DFT results

Calculations on the initial uptake of MoCl5 after the inhibitor aniline (100 Pa; a full layer wherever it stays) on clean Mo(110) vs. AlN(0001) with 75% of the top-layer Al atoms capped by NH₂ and the other 25% by NH₃ (p_precursor = 10 Pa) with transition-state theory on optB88-vdW//r2SCAN+rVV10 (no better than guessing on published processes) (remark: r2SCAN+rVV10 missed its lab check on sticking probabilities; first steps on ideal surfaces, not a film's selectivity; this approach missed its lab check on selectivity; uptake on AlN may be too low) yield a log10 of the uptake rate on Mo(110) over that on AlN (250 °C) of 2.9 and a log10 of the uptake rate on Mo(110) over that on AlN (550 °C) of 1.6.